Calculated properties

Compound; Space group; Case; Theory; Remark; Isotropic ⁶⁹Ga hyperfine coupling a [MHz]; Axial ⁶⁹Ga hyperfine coupling b (A∥ = a + 2b) [MHz]
β-Ga2O3; C2/m; vanadium (V, which isn't a vacancy) on Ga's site, charge +1, spin 1/2, on the Ga site with 6 O at a mean 2.00 Å, about Cs symmetry, nucleus: Ga with 6 O at 1.93 to 2.08 Å, 3.07 Å from the atom with the most spin, mean of 2 alike; r²SCAN on HSE06 geometries; "the isotropic part lacks core polarization; in a test radical the isotropic part was over 25% off the all-electron value"; 109; 2.25
wurtzite GaN; -; defect pair of a N vacancy and Mn substituting for Ga, charge +1, spin 2, about Cs symmetry, nucleus: Ga with 4 N at 1.94 to 1.98 Å, 3.19 Å from the atom with the most spin, mean of 2 alike; DFT-HSE06; the isotropic part lacks core polarization; 16.9; 1.19
zinc-blende GaAs; -; defect pair of an As vacancy and C substituting for As, charge -1, spin 1/2, about C1 symmetry, nucleus: Ga with 3 As at 2.50 to 2.65 Å and 1 Ga at 2.84 Å, 3.51 Å from the atom with the most spin; DD-PBE0 on HSE06 geometries; "this charge is never the stable one; the isotropic part lacks core polarization"; 202; 7.93